Calculated properties

Calculations on Ti2Nb7MoTe16 (P-6m2) (double counting: fixed, bands: r2scan, kelvin: 600) with r²SCAN+DMFT at 600 K with a fixed double counting, paramagnetic yield a band gap of the paramagnetic state from DMFT of 0.0 eV, a largest long-time local moment (z component, paramagnetic DMFT) of 0.96 Bohr magnetons and a largest DMFT instantaneous local moment m_inst along the spin quantisation axis of 1.79 Bohr magnetons.
With r²SCAN+DMFT at 600 K with a fixed double counting, paramagnetic, we obtain for MgTi2CN2 (P-3m1) (double counting: fixed, bands: r2scan, kelvin: 600) a band gap of the paramagnetic state from DMFT of 0.0 eV, a DMFT mass enhancement of 1.05 and a largest long-time local moment (z component, paramagnetic DMFT) of 0.00 Bohr magnetons.
Calculations on TiTaS6 (P-1) (double counting: fixed, bands: pbesol, kelvin: 600) with PBEsol+DMFT at 600 K with a fixed double counting, paramagnetic yield a band gap of the paramagnetic state from DMFT of 0.0 eV, a DMFT mass enhancement of 1.25, a γ_DMFT per f.u. of 4.8 mJ/(mol K²), a largest long-time local moment (z component, paramagnetic DMFT) of 0.24 Bohr magnetons and a largest DMFT instantaneous local moment m_inst along the spin quantisation axis of 1.53 Bohr magnetons.
Calculations on Ti3Mn4Al (Im-3m) (double counting: fixed, bands: pbesol, kelvin: 600) with PBEsol+DMFT at 600 K with a fixed double counting, paramagnetic yield a band gap of the paramagnetic state from DMFT of 0.0 eV, a DMFT mass enhancement of 2.22, a γ_DMFT per f.u. of 69.4 mJ/(mol K²), a largest long-time local moment (z component, paramagnetic DMFT) of 1.05 Bohr magnetons and a largest DMFT instantaneous local moment m_inst along the spin quantisation axis of 2.20 Bohr magnetons.
With r²SCAN+DMFT at 600 K with a fixed double counting, paramagnetic, we obtain for Li2Co2Rh2Ga5 (Cmcm) (double counting: fixed, bands: r2scan, kelvin: 600) a band gap of the paramagnetic state from DMFT of 0.0 eV, a largest long-time local moment (z component, paramagnetic DMFT) of 0.73 Bohr magnetons and a largest DMFT instantaneous local moment m_inst along the spin quantisation axis of 1.56 Bohr magnetons.
With PBEsol+DMFT at 600 K with a fixed double counting, paramagnetic, we obtain for SrLa5Ni2N6 (P4/mmm) a band gap of the paramagnetic state from DMFT of 0.0 eV, a DMFT mass enhancement of 1.70, a γ_DMFT per f.u. of 43.7 mJ/(mol K²), a largest DMFT instantaneous local moment m_inst along the spin quantisation axis of 1.08 Bohr magnetons and a largest long-time local moment (z component, paramagnetic DMFT) of 0.30 Bohr magnetons.
Calculations on LiMgCr6GaC3 (P312) (double counting: fixed, bands: pbesol, kelvin: 600) with PBEsol+DMFT at 600 K with a fixed double counting, paramagnetic yield a band gap of the paramagnetic state from DMFT of 0.0 eV, a DMFT mass enhancement of 2.11, a γ_DMFT per f.u. of 109.9 mJ/(mol K²), a largest long-time local moment (z component, paramagnetic DMFT) of 1.05 Bohr magnetons and a largest DMFT instantaneous local moment m_inst along the spin quantisation axis of 2.27 Bohr magnetons.
With r²SCAN+DMFT at 600 K with a fixed double counting, paramagnetic, we obtain for Pd3Te2 (Cmcm) a band gap of the paramagnetic state from DMFT of 0.0 eV, a DMFT mass enhancement of 1.05, a γ_DMFT per f.u. of 7.4 mJ/(mol K²), a largest DMFT instantaneous local moment m_inst along the spin quantisation axis of 0.74 Bohr magnetons and a largest long-time local moment (z component, paramagnetic DMFT) of 0.04 Bohr magnetons.
With r²SCAN+DMFT at 600 K with a fixed double counting, paramagnetic, we obtain for Fe4CoB3 (I4/mcm) (double counting: fixed, bands: r2scan, kelvin: 600) a band gap of the paramagnetic state from DMFT of 0.0 eV, a largest long-time local moment (z component, paramagnetic DMFT) of 0.56 Bohr magnetons and a largest DMFT instantaneous local moment m_inst along the spin quantisation axis of 1.82 Bohr magnetons.
Measurements on Zr2Fe (C16, I4/mcm) find a band gap of 0 eV (a metal, no gap). Calculations on Zr2Fe (I4/mcm) (double counting: fixed, bands: pbesol, kelvin: 600) with PBEsol+DMFT at 600 K with a fixed double counting, paramagnetic yield a band gap of the paramagnetic state from DMFT of 0.0 eV, a DMFT mass enhancement of 1.48, a γ_DMFT per f.u. of 20.1 mJ/(mol K²), a largest long-time local moment (z component, paramagnetic DMFT) of 0.79 Bohr magnetons and a largest DMFT instantaneous local moment m_inst along the spin quantisation axis of 1.95 Bohr magnetons.
Calculations on Ti4MnInGaAl (Pmmm) (double counting: fixed, bands: r2scan, kelvin: 600) with r²SCAN+DMFT at 600 K with a fixed double counting, paramagnetic yield a band gap of the paramagnetic state from DMFT of 0.0 eV, a largest long-time local moment (z component, paramagnetic DMFT) of 0.93 Bohr magnetons and a largest DMFT instantaneous local moment m_inst along the spin quantisation axis of 2.09 Bohr magnetons.
Calculations on V3Te2 (I4/mmm) with r²SCAN+DMFT at 600 K with a fixed double counting, paramagnetic yield a band gap of the paramagnetic state from DMFT of 0.0 eV, a DMFT mass enhancement of 1.30, a γ_DMFT per f.u. of 11.9 mJ/(mol K²), a largest DMFT instantaneous local moment m_inst along the spin quantisation axis of 1.92 Bohr magnetons and a largest long-time local moment (z component, paramagnetic DMFT) of 0.23 Bohr magnetons.